{"formula": "HfZrO4 (HZO)", "sg": "Cmmm, orthorhombic", "case": "rhenium substituting for zirconium", "xc": "DD-RSH-CAM", "minimum Re–O interatomic distance in charge state 0 [Å]": 2.04, "Re displacement from the ideal lattice site, charge state 0 [Å]": 0.00, "minimum Re–O interatomic distance in charge state -1 [Å]": 2.07, "Re displacement from the ideal lattice site, charge state -1 [Å]": 0.00, "minimum Re–O interatomic distance in charge state -2 [Å]": 2.11, "Re displacement from the ideal lattice site, charge state -2 [Å]": 0.15}